Formula & Symmetry & System & Method & Remark & Result \\
\hline
amorphous SiO$_{2}$ with 4.1 OH/nm² & - & reaction O-H* + MoO2Cl2 → O-MoO2Cl* + HCl at a full inhibitor layer of 2,2,6,6-tetramethyl-3,5-heptanedione (enol) (bound by Hthd + OH* → C11H19O2* + H2O; 1.4 per nm²), 1.45 nm² supercell & rev-vdW-DF2//r2SCAN+rVV10 & not checked against measurements; one patch of a glass that a learned potential made; the reference layer relaxed to a lower form; the slab has a lower form & transition-state level, with the zero of energy at the separated reactants 0.38 eV; activation energy E$_{a}$ referenced to the adsorbed state 0.80 eV; adsorbed-product state energy with respect to the isolated reactants 0.05 eV; overall reaction energy, separated reactants to separated products 0.28 eV \\
elemental silicon (Si) & - & $\mathrm{S_{Si}}$–$\mathrm{V_{Si}}$ complex, charge +1, spin 1/2, about Cs symmetry, nucleus: Si with 4 Si at 2.35 to 2.36 Å, 5.89 Å from the atom with the most spin & HSE06 & the isotropic part lacks core polarization & isotropic hyperfine interaction with the ²⁹Si nucleus -11.4 MHz; ²⁹Si anisotropic hyperfine parameter b (with A∥ = a + 2b) -1.81 MHz \\
amorphous HfO2 with 6.7 OH per nm², after adsorbing 3.3 HCl per nm² & - & 1.20 nm² cell & rev-vdW-DF2//r2SCAN+rVV10 & a rebuilt layer, which a real surface needn't reach; one patch of a glass that a learned potential made & ΔV$_{vac}$ relative to the unmodified surface, referenced to the bulk-like potential in the slab interior 0.83 eV \\
amorphous InGaZnO4 (cooled at 270 K/ps) & - & Ga atom (neighbours O at 1.82, 1.85 and 1.88 Å; H at 1.57 Å; nearest metal Ga at 2.98 Å; 1.57 Å from the defect) at interstitial H (charge -1; as H on metal; nearest metals Ga at 1.6 Å, Ga at 2.3 Å, In at 2.5 Å, Ga at 3.0 Å and Ga at 3.2 Å) & r2SCAN ΔSCF & not checked against measurements; a learned potential made the glass; usually not the lowest form at this charge; without the cell's charged background, about 0.2 eV higher per unit of positive charge & E$_{B}$(Ga 2p) − ⟨E$_{B}$(Ga 2p, defect-free film)⟩ -0.12 eV \\
gaseous Cr(CO)3 & - & name: tricarbonylchromium & ωB97M-V//ωB97X-D3(BJ) & a ground state's spin is unsure & spin multiplicity of the lowest electronic state 5 \\
cluster of 4 Ni atoms on Rh(111) & - & lowest-energy 2D structure, lying flat & PBEsol & - & minimum Ni-Ni interatomic distance in the cluster 2.38 Å; closest contact with a surface Rh atom 2.38 Å; Q$_{Bader}$ of the cluster 0.39 e; cluster-projected net spin moment, Hirshfeld scheme 2.3 μ_B; adhesion energy of the cluster to the support, without cluster relaxation energy (positive = attractive) 10.07 eV \\
Pd5GaAs & P4/mmm & r2SCAN structure & r2SCAN + spin-orbit coupling + Boltzmann transport with a constant mean free path & the same calculation in r2SCAN missed its lab check & 295 K Hall concentration (unsigned, from the mean Hall coefficient) 3.92 ×10²² cm⁻³; ratio of Hall mobility to mean free path (in nm) at 295 K 0.425 cm2/V·s \\
H_i in a-In$_{2}$O$_{3}$ & - & q = -1, hydroxyl site: O coordinated by In (2.20 Å), In (2.50 Å), In (2.52 Å), next O 1.65 Å away from H & r2SCAN & a learned potential made the glass; this method's wavenumbers just missed their lab check & harmonic ν(O-H) 3139 1/cm; O–H bond distance 0.993 Å; H Bader charge 0.59 e \\
the gas-phase reaction ZnCl2 + HF → ZnFCl + HCl & - & - & r2SCAN-D4//PBE0-D3(BJ) & not checked against measurements; the saddle lies below the separated products; the barrier from the reactants' complex may be much higher & one-step activation enthalpy at 298 K relative to the separated reactants 19.2 kJ mol⁻¹ \\
aqueous-phase oxidation of GeH$_{2}$(SiH$_{3}$)-SiH$_{3}$ (a model cluster for SiGe) with Cl$_{2}$ at the Ge-Si bond & - & single-step oxidation in 1 M etchant, 3 extra water molecules treated explicitly & PBE0-D3(BJ)/SMD//B3LYP-D4 & this method missed its lab check & G(reactant complex) − G(separated reactants) at 25 °C 26.6 kJ mol⁻¹; transition-state free energy relative to infinitely separated reactants at 25 °C (Ge–Cl and Si–Cl bonds form as Ge–Si and Cl–Cl bonds break) 80.1 kJ mol⁻¹; ΔG(separated reactants → product complex) at 25 °C -312.1 kJ mol⁻¹ \\
tetragonal Al$_{4}$Ca & I4/mmm & calcium atoms randomly occupying aluminum lattice sites, c = 6.0/100 per lattice site, or 8% relative to Al sites only & PBEsol & the lattice partly rebuilt itself on relaxing & ρ 2.31 g cm⁻³; volume change relative to the perfect crystal with the same number of lattice sites (uncertainty at least 0.5 percentage points) 5.4 % \\
missing O atom with N added, near the boundary of amorphous Al$_{2}$O$_{3}$ on amorphous InGa$_{3}$Zn$_{2}$O$_{8}$ & - & 5.2 Å deep in a-Al$_{2}$O$_{3}$, measured from interface 1 & HSE06 & one site in one model & net spin polarization N↑ − N↓ in charge state +2 1 μ_B; N–O bond length, the shortest bond of the N atom, in charge state +2 1.34 Å; intrinsic atomic orbital (IAO) partial charge of N in charge state +2 -0.35 e; largest local magnetic moment by Hirshfeld analysis, on N, charge state +2 0.58 μ_B \\
an As dangling bond (backed by one As, one Ga and one In) with added H near the interface of Al2O3 on As-terminated In0.5Ga0.5As(001) & - & 0.9 Å into the In0.5Ga0.5As from interface 1, the upper As-terminated (001) face of In0.5Ga0.5As against Al2O3 & HISS & one site in one model; a metastable level in HSE06; a lower structure may be missing; includes a wider rearrangement of the stack; the defect moves or rebonds away from this site; the same calculation in HSE06 missed its lab check & (-1/-2) charge transition level above the VBM of In$_{0.5}$Ga$_{0.5}$As 0.21 eV \\
gaseous SOBr2 & - & name: thionyl bromide & ωB97X-D3(BJ) & - & harmonic wavenumber of normal mode 1 of 6 in order of increasing frequency 128 1/cm; harmonic wavenumber of normal mode 2 of 6 in order of increasing frequency 242 1/cm; harmonic wavenumber of normal mode 3 of 6 in order of increasing frequency 294 1/cm; harmonic wavenumber of normal mode 4 of 6 in order of increasing frequency 428 1/cm; harmonic wavenumber of normal mode 5 of 6 in order of increasing frequency 448 1/cm; harmonic wavenumber of normal mode 6 of 6 in order of increasing frequency 1290 1/cm \\
gas-phase dissociation AcOtBu⁻ (in loosely held pieces) → tBu⁻ + OAc & - & parent molecule: tert-butyl acetate & ωB97M-V//ωB97X-D3(BJ) & not checked against measurements; the ion is at best metastable & energy change on dissociation at 0 K 3.72 eV \\
bare Mo(110) slab & - & reaction [C2H5O]* + Mo(NtBu)2(NMe2)2 → NMe2* + [C2H5O]Mo(NtBu)2(NMe2) (Mo(NtBu)2(NMe2)2 = bis(tert-butylimido)bis(dimethylamido)molybdenum) at a full inhibitor layer of ethanol (bound by EtOH → C2H5O* + ½ H2; 5.9 per nm²), 1.54 nm² supercell & r2SCAN+rVV10 & not checked against measurements; the separated products may be too high & overall reaction energy, separated reactants to separated products 1.18 eV \\
bare (111) face of Cu & - & one impact of a neutral 75 eV Ar atom, normally incident on a substrate at 0 K, aimed 0.1 Å off the outermost copper atom, along a line 0.10 Å from top-layer copper and 1.36 Å from copper 2.1 Å beneath the top, when the projectile experiences its largest force & r2SCAN & not checked against measurements; the pseudopotentials make the closest collision's repulsion too high; one trajectory, not a mean & potential energy V (zero for the slab at rest with the projectile far away) 46.75 eV \\
W(110) (clean surface) & - & C atom (in C8H23N4Ti; bonded to 2 H and N, and to 3 W of the surface; one of 2 alike) of reacted Ti(NMe2)4 (split into C8H23N4Ti (on W) and H (on W)), surface concentration Γ = 0.88 nm⁻² & r2SCAN+rVV10 & other products may be lower & shortest C-H bond distance 1.11 Å; distance from C to its farthest bonded H neighbor 1.13 Å; bond length d(C-N) 1.44 Å; min. C-W bond length (to surface) 2.27 Å; maximum bond length r$_{max}$(C–W_surf) 2.59 Å; height h above the top non-H atom of the adsorbate-free slab 1.8 Å \\
gaseous OsCp & - & name: (cyclopentadienyl)osmium & ωB97M-V//ωB97X-D3(BJ) & not checked against measurements; a ground state's spin is unsure & anion VDE 0.73 eV \\
aqueous cleavage of the Si-N bond of Si(NH2)2F-NHSiH3 (a cluster model of silicon nitride) by water (helped by acetic acid) & - & associative attack at 1 molar etchant, with 3 more water molecules included explicitly & r2SCAN-D4/SMD//B3LYP-D4 & this method missed its lab check & ΔG$_{TS4}$ relative to the sum of the isolated reactants (Si-N scission, T = 25 °C) -14.3 kJ mol⁻¹; ΔG(separated reactants → product complex) at 25 °C -93.4 kJ mol⁻¹ \\
Nb2N & P-31m & dissolved Cu, rich limits set by the pure elements or spontaneous vacancies, ignoring other compounds & r2SCAN & this method missed its lab check & activation energy for Nb-vacancy-mediated diffusion at equilibrium under Nb-rich conditions, referenced to the most stable site 5.59 eV; activation energy for Nb-vacancy-mediated diffusion at equilibrium under N-rich conditions, referenced to the most stable site 4.01 eV \\
aqueous [Sb(SO$_{4}$)(OH)(H$_{2}$O)$_{2}$] complex & - & seesaw, singlet, ligand bound by 1 sulfuryl O; ligand, in any protonation state: sulfate & B3LYP-D4/C-PCM with no outer waters & - & r(O–H) for the most positive H 0.975 Å; ZPVE 210.7 kJ mol⁻¹; coordination number of Sb 4 \\
the gas-phase dissociative electron attachment e⁻ + BHI2 → BI2⁻ + H & - & - & PBE0-D3(BJ)//ωB97X-D3(BJ) & not checked against measurements & thermodynamic energy threshold E$_{thr}$ at 0 K 2.41 eV \\
isolated Mo adatom on Co(0001) with 25% Ir in the top layer & - & - & RPBE & the same calculation in r2SCAN+rVV10 missed its lab check on metal adatoms; functionals disagree on its spin; the added element's arrangement is assumed & atomic adsorption energy with respect to the isolated atom (negative means binding) -3.604 eV \\